DFT results

At the HSE06-D3(BJ)//r²SCAN+rVV10 level, the reaction O-H* + O-SiH2(NEt2)* → (O)2SiH2* + HNEt2 (later ligand exchange; following O-H* + SiH2(NEt2)2 → O-SiH2(NEt2)* + HNEt2; the grafted Si is bonded to one O of the surface) on Si(100)-(2×1) fully terminated by H–Si–Si–OH dimers, all oriented the same way along the row (lateral cell size 1.18 nm²) (remark: its k-points omit Γ, so the gap may be too wide; may be largely strain) shows a calculated gap of the thin slab with its surface states (after the step, with any gaseous product gone) of 2.00 eV, a highest occupied level of the slab (after the step, with any gaseous product gone, relative to vacuum) of -5.43 eV and a lowest unoccupied level of the slab (after the step, with any gaseous product gone, relative to vacuum) of -3.44 eV. At the HSE06-D3(BJ)//r²SCAN+rVV10 level, the etch step (*O)3Si(NH2) + HCl(g) → (*O)2SiCl(NH2) + *OH (HCl breaking the Si-O back bond) on α-cristobalite SiO2(101) with 4.9 NH2 per nm² (1.63 nm² cell) (remark: the surface is metastable, as it has a lower form) shows a calculated gap of the thin slab with its surface states (before the step) of 6.06 eV, a highest occupied level of the slab (before the step, relative to vacuum) of -6.70 eV, a lowest unoccupied level of the slab (before the step, relative to vacuum) of -0.63 eV, a calculated gap of the thin slab with its surface states (at the transition state) of 6.06 eV and a calculated gap of the thin slab with its surface states (with the products adsorbed) of 5.91 eV. According to r²SCAN+rVV10, the etch step *Al + *NH2 + HCl(g) → *Al-Cl + NH3(g) (HCl turning NH2 into NH3; once the site has reacted with 1 HCl) on AlN(10-10) with all top-layer Al and N atoms singly terminated by OH and H, respectively (0.93 nm² slab model) (remark: the surface is metastable, as it has a lower form) has a calculated gap of the thin slab with its surface states (before the step) of 4.85 eV. At the HSE06-D3(BJ)//r²SCAN+rVV10 level, the etch step *Ga + *OH + HF(g) + NH3(g) → *Ga-F + H2O(g) + NH3(g) (HF turning OH into H2O, with NH3 as the proton's relay) on GaN(10-10) with all top-layer Ga and N atoms singly terminated by OH and H, respectively (0.99 nm² slab model) shows a calculated gap of the thin slab with its surface states (before the step) of 3.84 eV, a highest occupied level of the slab (before the step, relative to vacuum) of -7.13 eV, a lowest unoccupied level of the slab (before the step, relative to vacuum) of -3.30 eV, a calculated gap of the thin slab with its surface states (after the step, with any gaseous product gone) of 3.84 eV, a highest occupied level of the slab (after the step, with any gaseous product gone, relative to vacuum) of -7.41 eV and a lowest unoccupied level of the slab (after the step, with any gaseous product gone, relative to vacuum) of -3.57 eV.